Calculated properties

Calculations on the etch step (*O)(*Si)(*SiF)SiF + HF(g) → (*O)(*SiF)SiF2 + *SiH (HF breaking the Si-Si back bond; O inserted in one of its back bonds) on Si(100)-(2×1), with one F on each dimer atom (1.18 nm² cell) with transition-state theory on rev-vdW-DF2//r²SCAN+rVV10 (remark: r2SCAN+rVV10 missed its lab check on barriers) yield a log10(r/s⁻¹) for barrier crossing per vacant site from the gas at 1 Torr and 25 °C of -15.0, a log10(r/s⁻¹) for barrier crossing per vacant site from the gas at 1 Torr and 250 °C of -7.2, a log10(r/s⁻¹) for barrier crossing per vacant site from the gas at 1 Torr and 600 °C of -3.0, a log base 10 of the per-second reaction rate constant of the adsorbed species at 25 °C of -11.7, a log base 10 of the per-second reaction rate constant of the adsorbed species at 250 °C of -1.5 and a log base 10 of the per-second reaction rate constant of the adsorbed species at 600 °C of 3.9.